Computed values

[HSE06] WRhCo2 [Amm2]: density of states within about 0.4 eV of the Fermi energy = 0.365 states/eV per atom, spin polarization near the Fermi level = 8.37 %, maximum site-projected spin moment = 1.629 μ_B
[LDA] Cu11Ga3 [#6], Si substitutional on Ga (site 1 of 2), 1 in every 6 substituted: density of states within about 0.4 eV of the Fermi energy = 0.290 states/eV per atom
[rev-vdW-DF2] MoOI4 [#87]: density of states within about 0.4 eV of the Fermi energy = 0.574 states/eV per atom
[SCAN+rVV10] Ba2Pt4Ga3Sb [#21]: density of states within about 0.4 eV of the Fermi energy = 0.392 states/eV per atom
[LDA] Pt3Al [#140], Cu substitutional on Al, 1 in every 8 substituted: density of states within about 0.4 eV of the Fermi energy = 0.645 states/eV per atom
[PBEsol] RhPtPdSn [#47], neutral Sn vacancy, periodic cell with 32 atoms: density of states within about 0.4 eV of the Fermi energy = 0.892 states/eV per atom
[AM05] Ti4MoCo3 [#123], Hf substitutional on Ti (next to 4 Co, 4 Mo and 6 Ti), 1 in every 16 substituted: density of states within about 0.4 eV of the Fermi energy = 1.037 states/eV per atom
[vdW-DF2] Pt8In2P [Cmmm], Sn substituting for In, 1 in 6: density of states within about 0.4 eV of the Fermi energy = 0.419 states/eV per atom